DFT results

Task: estimate the r²SCAN on r²SCAN+rVV10 geometries result for a free-standing (101) slab of polar orthorhombic (Pca21) Hf$_{0.5}$Zr$_{0.5}$O$_2$ with 8 cation layers (polar axis c, Hf and Zr in alternate planes, at -3% biaxial strain, with 1 × (OH⁻ added on the positive face and H⁺ added on the negative face) per 35 Å² cell) (remark: not checked against measurements).
Answer: surface energy per unit area (mean of both faces, relative to the equally strained crystal and free H2O at 0 K) 1.13 J/m^2, energy relative to the bulk monoclinic (P21/c) phase without strain and free H2O at 0 K 450.2 meV per cation and energy of the equally strained parent crystal relative to the unstrained bulk monoclinic (P21/c) phase 145.3 meV per cation